DFT-r2SCAN gives hexagonal YPd3Ge2 in P6_3/mmc, no. 194 a nearest neighbours (Pd–Ge) of 2.50 Å, a nearest neighbours (Pd–Pd) of 2.76 Å and a nearest neighbours (Y–Ge) of 3.07 Å. r2SCAN+rVV10 predicts that triclinic C11H17ClO2 in P-1, no. 2 has a nearest neighbours (H–O) of 0.97 Å, a nearest neighbours (C–H) of 1.08 Å, a nearest neighbours (C–C) of 1.33 Å and a nearest neighbours (C–Cl) of 1.76 Å. r2SCAN+rVV10 predicts that rhombohedral SrCaPtAl in R3m, no. 160 has a nearest neighbours (Pt–Al) of 2.48 Å, a nearest neighbours (Ca–Al) of 3.14 Å and a nearest neighbours (Sr–Pt) of 3.30 Å. r2SCAN+rVV10 predicts that orthorhombic CsCl3 in Pnma, no. 62 has a nearest neighbours (Cl–Cl) of 2.20 Å and a nearest neighbours (Cs–Cl) of 3.38 Å. DFT-r2SCAN predicts that tetragonal Zr2Ru in P4/mmm, no. 123 has a nearest neighbours (Zr–Ru) of 2.83 Å and a nearest neighbours (Zr–Zr) of 3.14 Å. DFT-r2SCAN predicts that tetragonal V5Rh4Pd in P4/mmm, no. 123 has a nearest neighbours (V–Rh) of 2.63 Å and a nearest neighbours (Pd–Pd) of 2.72 Å. r2SCAN+rVV10 gives triclinic C32H36N2 in P-1, no. 2 a nearest neighbours (C–H) of 1.08 Å, a nearest neighbours (C–C) of 1.35 Å and a nearest neighbours (C–N) of 1.41 Å. r2SCAN+U gives NaCeSn2Br8 in P2/m a nearest neighbours (Sn–Br) of 2.87 Å, a nearest neighbours (Ce–Br) of 2.92 Å and a nearest neighbours (Na–Br) of 2.95 Å. DFT-r2SCAN predicts that rhombohedral Ca2Pd6As in R-3m, no. 166 has a nearest neighbours (Pd–As) of 2.42 Å and a nearest neighbours (Ca–Pd) of 2.96 Å. DFT-r2SCAN gives tetragonal Ca2Cu3AuGe4 in P-4m2, no. 115 a nearest neighbours (Cu–Ge) of 2.37 Å, a nearest neighbours (Au–Ge) of 2.55 Å and a nearest neighbours (Ca–Ge) of 3.16 Å. r2SCAN+rVV10 gives orthorhombic Y3Sn5Bi2 in Cmmm, no. 65 a nearest neighbours (Sn–Sn) of 3.00 Å, a nearest neighbours (Sn–Bi) of 3.17 Å and a nearest neighbours (Y–Sn) of 3.17 Å. r2SCAN+rVV10 gives monoclinic Cs2Ag2PdBr6 in C2/m, no. 12 a nearest neighbours (Pd–Br) of 2.45 Å, a nearest neighbours (Ag–Br) of 2.55 Å and a nearest neighbours (Cs–Br) of 3.53 Å. DFT-r2SCAN gives monoclinic Mn2Pd8Sb in C2/m, no. 12 a nearest neighbours (Mn–Pd) of 2.64 Å, a nearest neighbours (Pd–Pd) of 2.70 Å and a nearest neighbours (Pd–Sb) of 2.70 Å. r2SCAN+rVV10 predicts that tetragonal Ra2Ca2P2O in I4/mmm, no. 139 has a nearest neighbours (Ca–O) of 2.34 Å, a nearest neighbours (Ra–O) of 2.91 Å and a nearest neighbours (Ca–P) of 3.11 Å. r2SCAN+rVV10 predicts that monoclinic CuInTiTe3 in P2_1/m, no. 11 has a nearest neighbours (Cu–Te) of 2.58 Å, a nearest neighbours (Ti–Te) of 2.69 Å and a nearest neighbours (In–Te) of 3.21 Å. DFT-r2SCAN predicts that hexagonal Cu10Ge3 in P6_3/m, no. 176 has a nearest neighbours (Cu–Cu) of 2.44 Å and a nearest neighbours (Cu–Ge) of 2.49 Å. DFT-r2SCAN predicts that orthorhombic VAlGe in Fdd2, no. 43 has a nearest neighbours (V–Ge) of 2.57 Å and a nearest neighbours (V–Al) of 2.58 Å. DFT-r2SCAN predicts that Ag5GaSn in C2/c has a nearest neighbours (Ag–Ga) of 2.71 Å and a nearest neighbours (Ag–Sn) of 2.84 Å. DFT-r2SCAN gives tetragonal Ce5Si3 in I4/mcm, no. 140 a nearest neighbours (Si–Si) of 2.48 Å, a nearest neighbours (Ce–Ce) of 2.94 Å and a nearest neighbours (Ce–Si) of 3.03 Å. r2SCAN+U predicts that monoclinic RbMn3FeO8 in Cm, no. 8 has a nearest neighbours (Mn–O) of 1.81 Å, a nearest neighbours (Fe–O) of 1.96 Å and a nearest neighbours (Rb–O) of 2.90 Å. DFT-r2SCAN gives Ba2In3Ga4Ge in P-4m2 a nearest neighbours (In–Ga) of 2.73 Å, a nearest neighbours (Ga–Ge) of 2.77 Å and a nearest neighbours (Ba–In) of 3.65 Å. DFT-r2SCAN gives monoclinic Y6As5P in C2/m, no. 12 a nearest neighbours (Y–P) of 2.87 Å and a nearest neighbours (Y–As) of 2.90 Å. r2SCAN+rVV10 gives triclinic C9H7Cl2NO in P-1, no. 2 a nearest neighbours (H–O) of 1.00 Å, a nearest neighbours (H–N) of 1.05 Å, a nearest neighbours (C–H) of 1.08 Å, a nearest neighbours (C–N) of 1.33 Å, a nearest neighbours (C–O) of 1.33 Å and a nearest neighbours (C–C) of 1.37 Å. DFT-r2SCAN gives La2ScPt3Al4 in P-4m2 a nearest neighbours (Pt–Al) of 2.50 Å, a nearest neighbours (Sc–Al) of 2.76 Å and a nearest neighbours (La–Al) of 3.26 Å. r2SCAN+rVV10 gives hexagonal Ba7I2Br12 in P-6, no. 174 a nearest neighbours (Ba–Br) of 3.18 Å and a nearest neighbours (Ba–I) of 3.94 Å. r2SCAN+rVV10 gives tetragonal Na2CuNbS4 in P-42m, no. 111 a nearest neighbours (Nb–S) of 2.30 Å, a nearest neighbours (Cu–S) of 2.32 Å and a nearest neighbours (Na–S) of 2.82 Å. DFT-r2SCAN predicts that orthorhombic LaRu2Al10 in Cmcm, no. 63 has a nearest neighbours (Ru–Al) of 2.58 Å, a nearest neighbours (Al–Al) of 2.62 Å and a nearest neighbours (La–Al) of 3.20 Å. DFT-r2SCAN predicts that tetragonal Hf2Ge in I4/mcm, no. 140 has a nearest neighbours (Ge–Ge) of 2.64 Å and a nearest neighbours (Hf–Ge) of 2.83 Å. r2SCAN+rVV10 predicts that orthorhombic LiTlThSe3 in Cmcm, no. 63 has a nearest neighbours (Li–Se) of 2.52 Å, a nearest neighbours (Th–Se) of 2.91 Å and a nearest neighbours (Tl–Se) of 3.29 Å. r2SCAN+rVV10 gives monoclinic CsLiPuBr5 in C2/c, no. 15 a nearest neighbours (Li–Br) of 2.51 Å, a nearest neighbours (Pu–Br) of 2.86 Å and a nearest neighbours (Cs–Br) of 3.49 Å. DFT-r2SCAN predicts that monoclinic NaCu(SO4)2 in C2/m, no. 12 has a nearest neighbours (S–O) of 1.44 Å, a nearest neighbours (Cu–O) of 1.94 Å and a nearest neighbours (Na–O) of 2.39 Å. r2SCAN+rVV10 gives monoclinic C9H3N3 in C2/c, no. 15 a nearest neighbours (C–H) of 1.08 Å, a nearest neighbours (C–C) of 1.21 Å and a nearest neighbours (C–N) of 1.34 Å.